Simulation summary

- amorphous Ta2O5 surface with 4.7 OH per nm², after Mo(C6H6)2 adsorption via H transfer from O-H* to a C6H6 ligand, giving O-Mo(C6H6)(C6H6·H)*, reaction Mo(C6H6)(C6H6·H)* + H2 → Mo(C6H6·H)(H2)* + C6H6 (with the co-reactant's H-H bond parted), 1.27 nm² supercell, gas pressure 10 Pa: transition-state theory on HSE06-D3(BJ)//r2SCAN+rVV10 (remark: not checked against measurements; a lower path may exist; from a constrained structure, not a true saddle; one patch of a glass that a learned potential made; the slab has a lower form; with estimated vibrations) Arrhenius activation energy for reaction from the adsorbed state (250 °C) 0.92 eV, log10 of the rate constant from the adsorbed state in s⁻¹ at 250 °C 2.7, log10 of the reaction probability at 250 °C -10.2
- clean TiSi2(001) with the C54 structure, reaction MoCl5 → MoCl4* + Cl* at a full inhibitor layer of ethanol (bound by EtOH → C2H5O* + H*; 5.1 per nm²), 1.57 nm² supercell, gas pressure 10 Pa: transition-state theory on rev-vdW-DF2//r2SCAN+rVV10 (remark: not checked against measurements; from a constrained structure, not a true saddle; the adsorbed precursor is ionized, so this holds only at about one per cell; the inhibitors move aside, over an unknown barrier; the slab has a lower form; the top may be a constrained point on the way into the layer; with estimated vibrations) Arrhenius activation energy for reaction from the adsorbed state (400 °C) 0.61 eV, log10 of the rate constant from the adsorbed state in s⁻¹ at 400 °C 7.6, log10 of the forward turnover frequency in s⁻¹ at 400 °C, neglecting the reverse reaction 3.1
- m-ZrO2(-111) hydroxylated with 4.5 bridging OH nm⁻², reaction O-H* + HfCp2Cl2 → O-Hf(C5H5)Cl2* + CpH (HfCp2Cl2 = dichlorobis(cyclopentadienyl)hafnium), 1.33 nm² supercell, gas pressure 10 Pa: transition-state theory on r2SCAN+rVV10 (remark: this method missed its lab check on sticking probabilities; a higher saddle may lie on the way; a lower path may exist; includes a rearrangement of the surface; other bonds change too) Arrhenius activation energy for reaction from the adsorbed state (250 °C) 0.96 eV, log10 of the pre-exponential factor for the reaction from the adsorbed state in s⁻¹ at 250 °C 13.6, log10 of the rate constant from the adsorbed state in s⁻¹ at 250 °C 4.4
- TiN(111), with a full layer of NH in the places of the next N, reaction Ru(dmbd)(CO)3 → Ru(dmbd)(CO)2* + CO (Ru(dmbd)(CO)3 = tricarbonyl(2,3-dimethylbutadiene)ruthenium), 0.93 nm² cell, gas at 10 Pa: transition-state theory on optB88-vdW//r2SCAN+rVV10 (remark: r2SCAN+rVV10 missed its lab check on sticking probabilities; the saddle may be that of another motion) Arrhenius activation energy for reaction from the adsorbed state (250 °C) 1.45 eV, log10 of the rate constant from the adsorbed state in s⁻¹ at 250 °C 0.4, log10 of the reaction probability at 250 °C -11.2
- amorphous HfO2 with 6.7 OH per nm², reaction O-H* + Hf(NMe2)4 → O-Hf(NMe2)3* + HNMe2 (Hf(NMe2)4 = tetrakis(dimethylamido)hafnium) at a full inhibitor layer of (dimethylamino)dimethyl(3,3,3-trifluoropropyl)silane (bound by SiMe2(C2H4CF3)(NMe2) + H* → SiC5H10F3* + C2H7N; 1.7 per nm²), 1.19 nm² cell, gas at 10 Pa: transition-state theory on r2SCAN+rVV10 (remark: not checked against measurements; a surface atom is drawn up, over an unknown barrier; from a constrained structure, not a true saddle; one patch of a glass that a learned potential made; the top may be a constrained point on the way into the layer; with estimated vibrations) Arrhenius activation energy for reaction from the adsorbed state (250 °C) 1.04 eV, log10 of the pre-exponential factor for the reaction from the adsorbed state in s⁻¹ at 250 °C 9.3, log10 of the rate constant from the adsorbed state in s⁻¹ at 250 °C -0.8, decadic logarithm of the reverse reaction rate constant, k in s⁻¹, at 250 °C 6.4, log10 of the reaction probability at 250 °C -13.3
- methylated amorphous SiO2 (a model of SiOCH), with 2.8 Si-CH3 and 1.4 OH per nm², carrying the product of O-H* + MoCp2H2 → O-MoH2(C5H5)* + CpH, reaction MoH2(C5H5)* + H2 → MoH3(C5H5)* + H* (with that H on an atom that held the fragment), 1.45 nm² supercell, gas pressure 10 Pa: transition-state theory on HSE06-D3(BJ)//r2SCAN+rVV10 (remark: not checked against measurements; one patch of a glass that a learned potential made; the slab may have a lower form; with estimated vibrations) Arrhenius activation energy for reaction from the adsorbed state (250 °C) 1.36 eV, log10 of the rate constant from the adsorbed state in s⁻¹ at 250 °C 0.2, decadic logarithm of the reverse reaction rate constant, k in s⁻¹, at 250 °C 12.9, log10 of the forward turnover frequency in s⁻¹ at 250 °C, neglecting the reverse reaction -8.6
- bare W(110), reaction HfCp2Cl2 → C10H9Cl2Hf* + H* (by C-H scission; HfCp2Cl2 = dichlorobis(cyclopentadienyl)hafnium) at a full inhibitor layer of aniline (bound by aniline → C6H6N* + ½ H2; 2.7 per nm²), less one molecule per cell,, 1.48 nm² cell, gas at 10 Pa: transition-state theory on rev-vdW-DF2//r2SCAN+rVV10 (remark: not checked against measurements; with estimated vibrations) Arrhenius activation energy for reaction from the adsorbed state (250 °C) 0.60 eV, log10 of the rate constant from the adsorbed state in s⁻¹ at 250 °C 7.4, decadic logarithm of the reverse reaction rate constant, k in s⁻¹, at 250 °C 4.8, log10 of the reaction probability at 250 °C -0.1
- Si(110), with one H on each top Si atom, reaction Si-H* + HfCl4 → Si-Cl* + HfHCl3, 1.25 nm² cell, gas at 10 Pa: transition-state theory on HSE06-D3(BJ)//r2SCAN+rVV10 (remark: r2SCAN+rVV10 missed its lab check on sticking probabilities) Arrhenius activation energy for reaction from the adsorbed state (250 °C) 1.30 eV, log10 of the rate constant from the adsorbed state in s⁻¹ at 250 °C -0.6, decadic logarithm of the reverse reaction rate constant, k in s⁻¹, at 250 °C 9.4, log10 of the reaction probability at 250 °C -12.6
- Cu(111) (clean surface), reaction [C6H6N]* + CoCp(CO)2 → C5H5* + [C6H6N]Co(CO)2 (CoCp(CO)2 = dicarbonyl(cyclopentadienyl)cobalt) at a full inhibitor layer of aniline (bound by aniline → C6H6N* + ½ H2; 5.4 per nm²), less one molecule per cell,, 1.48 nm² supercell, gas pressure 10 Pa: transition-state theory on optB88-vdW//r2SCAN+rVV10 (remark: not checked against measurements; a higher saddle may lie on the way; a lower path may exist; an inhibitor lifts off the surface, over an unknown barrier; from a constrained structure, not a true saddle; with estimated vibrations) Arrhenius activation energy for reaction from the adsorbed state (250 °C) 2.69 eV, log10 of the rate constant from the adsorbed state in s⁻¹ at 250 °C -13.3, log10 of the reaction probability at 250 °C -25.9
- amorphous TiO2 slab with a surface OH density of 4.1 nm⁻² after a single ligand exchange between (NtBu)2(NMe2)2Mo and O-H* giving O-Mo(NtBu)2(NMe2)* and Me2NH, reaction Mo(NtBu)2(NMe2)* + H2 → MoH(NtBu)2* + HNMe2 (with further changes of bonds), 1.46 nm² supercell, gas pressure 10 Pa: transition-state theory on r2SCAN+rVV10 (remark: not checked against measurements; one patch of a glass that a learned potential made; other bonds change too; the precursor's own reaction is doubtful) Arrhenius activation energy for reaction from the adsorbed state (250 °C) 0.46 eV, log10 of the pre-exponential factor for the reaction from the adsorbed state in s⁻¹ at 250 °C 11.2, log10 of the rate constant from the adsorbed state in s⁻¹ at 250 °C 6.8, decadic logarithm of the reverse reaction rate constant, k in s⁻¹, at 250 °C 4.4, Arrhenius activation energy of the gaseous product's desorption step, 250 °C 0.98 eV, log10 of the pre-exponential factor for product desorption in s⁻¹ at 250 °C 17.4
- bare TiC(100) surface, reaction Ru(dmbd)(CO)3 → Ru(dmbd)(CO)2* + CO* (Ru(dmbd)(CO)3 = tricarbonyl(2,3-dimethylbutadiene)ruthenium), 1.21 nm² supercell, gas pressure 10 Pa: transition-state theory on r2SCAN+rVV10 (remark: this method missed its lab check on sticking probabilities) Arrhenius activation energy for reaction from the adsorbed state (250 °C) 1.12 eV, log10 of the pre-exponential factor for the reaction from the adsorbed state in s⁻¹ at 250 °C 14.2, log10 of the rate constant from the adsorbed state in s⁻¹ at 250 °C 3.4, decadic logarithm of the reverse reaction rate constant, k in s⁻¹, at 250 °C 1.1, log10 of the forward turnover frequency in s⁻¹ at 250 °C, neglecting the reverse reaction 3.4
- bare Mo(110), reaction Ta(NtBu)(NMe2)3 → C10H26N4Ta* + H* (by C-H scission; Ta(NtBu)(NMe2)3 = (tert-butylimido)tris(dimethylamido)tantalum) at a full inhibitor layer of butanethiol (bound by BuSH → C4H9S* + ½ H2; 5.9 per nm²), 1.54 nm² cell, gas at 10 Pa: transition-state theory on r2SCAN+rVV10 (remark: not checked against measurements; from a constrained structure, not a true saddle; the inhibitors move aside, over an unknown barrier; with estimated vibrations) Arrhenius activation energy for reaction from the adsorbed state (250 °C) 6.35 eV, log10 of the pre-exponential factor for the reaction from the adsorbed state in s⁻¹ at 250 °C 9.7, log10 of the rate constant from the adsorbed state in s⁻¹ at 250 °C -51.5, log10 of the reaction probability at 250 °C -66.0
- 1 ML H(fcc)/Ru(0001), reaction Hf(MeCp)2Me(OMe) → C14H19HfO* + H* (by C-H scission; Hf(MeCp)2Me(OMe) = methoxo(methyl)bis(methylcyclopentadienyl)hafnium), 1.01 nm² supercell, gas pressure 10 Pa: transition-state theory on r2SCAN+rVV10 (remark: this method missed its lab check on sticking probabilities; another reaction may be faster; crowded by its periodic images) Arrhenius activation energy for reaction from the adsorbed state (250 °C) 1.51 eV, log10 of the pre-exponential factor for the reaction from the adsorbed state in s⁻¹ at 250 °C 12.8, log10 of the rate constant from the adsorbed state in s⁻¹ at 250 °C -1.7
- non-crystalline Al2O3 with 7.2 surface OH groups per square nanometer, reaction O-H* + MoCl5 → O-MoCl4* + HCl at a full inhibitor layer of benzoic acid (bound by PhCOOH + OH* → C7H5O2* + H2O; 4.5 per nm²), less one molecule per cell,, 1.11 nm² supercell, gas pressure 10 Pa: transition-state theory on optB88-vdW//r2SCAN+rVV10 (remark: not checked against measurements; an unconfirmed saddle; one patch of a glass that a learned potential made; other bonds change too; the slab has a lower form; with estimated vibrations) Arrhenius activation energy for reaction from the adsorbed state (400 °C) 0.60 eV, log10 of the rate constant from the adsorbed state in s⁻¹ at 400 °C 6.8, decadic logarithm of the reverse reaction rate constant, k in s⁻¹, at 400 °C 7.3, log10 of the reaction probability at 400 °C -3.6
- wurtzite-structure (B4) CoO(0001) with 5.7 bridging OH per nm², standing in for the native oxide of cobalt, reaction O-H* + MoO2Cl2 → O-MoO2Cl* + HCl at a full inhibitor layer of aniline (bound by aniline + OH* → C6H6N* + H2O; 3.6 per nm²), 1.40 nm² supercell, gas pressure 10 Pa: transition-state theory on optB88-vdW//r2SCAN+rVV10 (remark: not checked against measurements; this method nearly closes the oxide's gap; with estimated vibrations) Arrhenius activation energy for reaction from the adsorbed state (400 °C) 0.75 eV, log10 of the rate constant from the adsorbed state in s⁻¹ at 400 °C 7.6, decadic logarithm of the reverse reaction rate constant, k in s⁻¹, at 400 °C 9.2, Arrhenius activation energy of the gaseous product's desorption step, 400 °C 0.46 eV, log10 of the rate coefficient for desorption of the gaseous product in s⁻¹ at 400 °C 12.2, log10 of the reaction probability at 400 °C 0.0
- Co(0001) (clean surface), reaction Ru(chd)(CO)3 → C9H7O3Ru* + H* (by C-H scission; Ru(chd)(CO)3 = tricarbonyl(1,3-cyclohexadiene)ruthenium), 0.84 nm² supercell, gas pressure 10 Pa: transition-state theory on rev-vdW-DF2//r2SCAN+rVV10 (remark: this method missed its lab check on sticking probabilities; a higher saddle may lie on the way; a lower path may exist; with estimated vibrations) Arrhenius activation energy for reaction from the adsorbed state (250 °C) 0.38 eV, log10 of the rate constant from the adsorbed state in s⁻¹ at 250 °C 10.6, decadic logarithm of the reverse reaction rate constant, k in s⁻¹, at 250 °C 10.2, log10 of the reaction probability at 250 °C 0.0
- Ir(111) (clean surface), reaction Hf(NMe2)4 → C8H23HfN4* + H* (by C-H scission; Hf(NMe2)4 = tetrakis(dimethylamido)hafnium) at a full inhibitor layer of aniline (bound by aniline → aniline*; 1.3 per nm²), 1.59 nm² supercell, gas pressure 10 Pa: transition-state theory on optB88-vdW//r2SCAN+rVV10 (remark: not checked against measurements; an unconfirmed saddle; with estimated vibrations) Arrhenius activation energy for reaction from the adsorbed state (250 °C) 0.71 eV, log10 of the rate constant from the adsorbed state in s⁻¹ at 250 °C 0.9, decadic logarithm of the reverse reaction rate constant, k in s⁻¹, at 250 °C 4.8, log10 of the reaction probability at 250 °C -6.2
- hydroxylated hexagonal La2O3(0001) (10.0 OH/nm²), reaction Ru(dmbd)(CO)3 → RuC9H10O3* (in which the surface's O-H bond parts; Ru(dmbd)(CO)3 = tricarbonyl(2,3-dimethylbutadiene)ruthenium), 1.20 nm² supercell, gas pressure 10 Pa: transition-state theory on r2SCAN+rVV10 (remark: this method missed its lab check on sticking probabilities; the slab has a lower form; the surface has many forms, and lower ones may exist) Arrhenius activation energy for reaction from the adsorbed state (250 °C) 0.54 eV, log10 of the pre-exponential factor for the reaction from the adsorbed state in s⁻¹ at 250 °C 11.5, log10 of the rate constant from the adsorbed state in s⁻¹ at 250 °C 6.4, decadic logarithm of the reverse reaction rate constant, k in s⁻¹, at 250 °C 4.1, log10 of the forward turnover frequency in s⁻¹ at 250 °C, neglecting the reverse reaction -0.4
- AlN(0001) with 0.75 ML NH2 + 0.25 ML NH3 on the surface Al atoms, reaction N-H* + Si(nPr)(OMe)3 → N-Si(nPr)(OMe)2* + MeOH (Si(nPr)(OMe)3 = trimethoxy(propyl)silane), 1.00 nm² supercell, gas pressure 10 Pa: transition-state theory on ωB97M-V//r2SCAN+rVV10 (remark: r2SCAN+rVV10 missed its lab check on sticking probabilities; a higher saddle may lie on the way; an unconfirmed saddle; from a constrained structure, not a true saddle; the polar slab has an unscreened field) Arrhenius activation energy for reaction from the adsorbed state (250 °C) 2.10 eV, log10 of the rate constant from the adsorbed state in s⁻¹ at 250 °C -11.3, decadic logarithm of the reverse reaction rate constant, k in s⁻¹, at 250 °C 1.1, log10 of the reaction probability at 250 °C -21.8
- Pt(111) (clean surface), reaction Hf(NMe2)4 → C8H23HfN4* + H* (by C-H scission; Hf(NMe2)4 = tetrakis(dimethylamido)hafnium) at a full inhibitor layer of acetic acid (bound by AcOH → C2H3O2* + ½ H2; 7.2 per nm²), less one molecule per cell,, 1.67 nm² supercell, gas pressure 10 Pa: transition-state theory on r2SCAN+rVV10 (remark: not checked against measurements; from a constrained structure, not a true saddle; with estimated vibrations) Arrhenius activation energy for reaction from the adsorbed state (250 °C) 1.41 eV, log10 of the pre-exponential factor for the reaction from the adsorbed state in s⁻¹ at 250 °C 13.1, log10 of the rate constant from the adsorbed state in s⁻¹ at 250 °C -0.4, log10 of the reaction probability at 250 °C -11.4